First-principles data

crystal; space group; system; theory; remark; result; observed
L12 ScIr3; Pm-3m; -; GGA-PBE; -; "density 16.81 g/cm³; mean distance to the nearest neighbour 2.789 Å; lattice constant a 3.945 Å; mean distance from the Ir site to its 12 nearest neighbours 2.789 Å"; -
Cr2Pt2SnSb; R3m; -; GGA-PBEsol; not the ground state; "density 10.65 g/cm³; mean distance to the nearest neighbour 2.637 Å; lattice constant a 4.324 Å; lattice constant c 21.22 Å; mean distance from the Cr site to its 4 nearest neighbours 2.650 Å"; -
Bi2VPO8; I-4; -; GGA-PBE; -; "density 6.876 g/cm³; mean distance to the nearest neighbour 1.783 Å; lattice constant a 5.063 Å; lattice constant c 11.83 Å; mean distance from the P site to its 4 nearest neighbours 1.569 Å"; -
γ-titanium monoaluminide; -; -; GGA-PBE; -; "density 3.834 g/cm³; mean distance to the nearest neighbour 2.825 Å; lattice constant a 2.825 Å; lattice constant c 4.061 Å; mean distance from the Al site to its 8 nearest neighbours 2.837 Å"; "TiAl (tetragonal P4/mmm): a = 2.831, c = 4.067 Å (phase in multiphase Ta-doped Ti-Al alloy, XRD Rietveld refinement); TiAl (γ, tetragonal, P4/mmm): density = 3.84 g/cm³"
AlB3N3As; Pmm2; -; r2SCAN+D3(BJ); -; "density 3.071 g/cm³; mean distance to the nearest neighbour 1.554 Å; lattice constant a 2.830 Å; lattice constant b 6.635 Å; lattice constant c 5.078 Å; mean distance from the As site to its 3 nearest neighbours 1.853 Å"; -
WNiCuAl; P4mm; -; GGA-PBE; -; "density 10.54 g/cm³; mean distance to the nearest neighbour 2.541 Å; lattice constant a 2.761 Å; lattice constant c 6.881 Å; mean distance from the W site to its 14 nearest neighbours 2.818 Å"; -
YNiPdAl3; P63/mmc; -; GGA-PBEsol; -; "density 5.648 g/cm³; mean distance to the nearest neighbour 2.628 Å; lattice constant a 5.285 Å; lattice constant c 8.143 Å; mean distance from the Y site to its 18 nearest neighbours 3.241 Å"; -
Nb3WPt4Si4; Pm; -; GGA-PBEsol; -; "density 12.64 g/cm³; mean distance to the nearest neighbour 2.450 Å; lattice constant a 6.348 Å; lattice constant b 3.824 Å; lattice constant c 7.334 Å; β of the conventional cell 90.28 °"; -
CdGa2S4; Cccm; -; GGA-PBEsol; -; "density 4.384 g/cm³; mean distance to the nearest neighbour 2.376 Å; lattice constant a 6.019 Å; lattice constant b 9.845 Å; lattice constant c 9.719 Å; mean distance from the Cd site to its 8 nearest neighbours 2.913 Å"; CdGa2S4 (defect chalcopyrite, I-4): density = 4.03 g/cm³
GaAlNSb; P3m1; -; GGA-PBE; -; "density 5.333 g/cm³; mean distance to the nearest neighbour 2.277 Å; lattice constant a 3.157 Å; lattice constant c 16.77 Å; mean distance from the Sb site to its 4 nearest neighbours 3.071 Å"; -
CuAsTe2; R-3m; -; r²SCAN; -; "density 7.088 g/cm³; mean distance to the nearest neighbour 2.814 Å; lattice constant a 4.029 Å; lattice constant c 19.69 Å; mean distance from the As site to its 6 nearest neighbours 2.915 Å"; -
ordered Ga0.5Al0.5Sb; R3m; -; GGA-PBE; -; "density 4.686 g/cm³; mean distance to the nearest neighbour 2.694 Å; lattice constant a 4.402 Å; lattice constant c 21.55 Å; mean distance from the Sb site to its 4 nearest neighbours 2.695 Å"; -
tetragonal sodium niobium oxide; P4/mbm; -; r²SCAN; -; "density 4.588 g/cm³; mean distance to the nearest neighbour 2.083 Å; lattice constant a 5.474 Å; lattice constant c 3.959 Å; shortest distance from Nb to another atom 1.979 Å"; "a = 5.564, c = 3.943 Å (phase II, tetragonal, 873 K); NaNbO3 (orthorhombic, Pbcm): density = 4.55 g/cm³"
Eu3PBi; P-6m2; -; GGA-PBE; -; "density 5.836 g/cm³; mean distance to the nearest neighbour 2.975 Å; lattice constant a 4.958 Å; lattice constant c 9.302 Å; mean distance from the Eu site to its first shell of neighbours 2.877 Å"; -
TiSi3O8; C2; -; GGA-PBEsol; -; "density 2.087 g/cm³; mean distance to the nearest neighbour 1.637 Å; lattice constant a 7.377 Å; lattice constant b 7.575 Å; lattice constant c 7.407 Å; β of the conventional cell 90.00 °"; -
B1 carborundum; -; -; GGA-PBEsol; -; "density 4.026 g/cm³; mean distance to the nearest neighbour 2.022 Å; lattice constant a 4.044 Å; shortest distance from Si to another atom 2.022 Å"; SiC (phase not stated): density = 3.22 g/cm³ (298 K)
LaTiAl2O6; P4/mmm; -; GGA-PBE; -; "density 5.423 g/cm³; mean distance to the nearest neighbour 1.991 Å; lattice constant a 3.739 Å; lattice constant c 7.373 Å; mean distance from the Ti site to its 12 nearest neighbours 2.587 Å"; -
Ca2PbSnO6; P4/mmm; -; GGA-PBEsol; -; "density 5.997 g/cm³; mean distance to the nearest neighbour 2.193 Å; lattice constant a 4.108 Å; lattice constant c 8.237 Å; mean distance from the Ca site to its 12 nearest neighbours 2.908 Å"; -
Ru6PbGe; P-6m2; -; GGA-PBE; doubtful; density 12.17 g/cm³; -
MgZn2O3; P63mc; -; GGA-PBEsol; -; "density 4.738 g/cm³; mean distance to the nearest neighbour 1.973 Å; lattice constant a 3.256 Å; lattice constant c 15.51 Å"; -
Hf3SnO8; Amm2; -; GGA-PBE; -; "density 9.461 g/cm³; mean distance to the nearest neighbour 2.049 Å; lattice constant a 3.573 Å; lattice constant b 7.235 Å; lattice constant c 10.62 Å; mean distance from the Sn site to its 4 nearest neighbours 2.065 Å"; -
In3Al2BAs6; Cm; -; GGA-PBE; -; "density 4.844 g/cm³; mean distance to the nearest neighbour 2.403 Å; lattice constant a 21.52 Å; lattice constant b 4.073 Å; lattice constant c 6.716 Å; β of the conventional cell 90.05 °"; -
WTaAl10; P312; -; GGA-PBE; -; "density 5.532 g/cm³; mean distance to the nearest neighbour 2.773 Å; lattice constant a 4.950 Å; lattice constant c 8.978 Å; mean distance from the Ta site to its 12 nearest neighbours 2.831 Å"; -
Hg4PbSiP4; Amm2; pressurized to 4 GPa; GGA-PBEsol; -; "density 9.971 g/cm³; mean distance to the nearest neighbour 2.496 Å; shortest distance from P to its first shell of neighbours 2.311 Å; longest distance from P to its first shell of neighbours 2.311 Å; change in volume -16.55 %"; -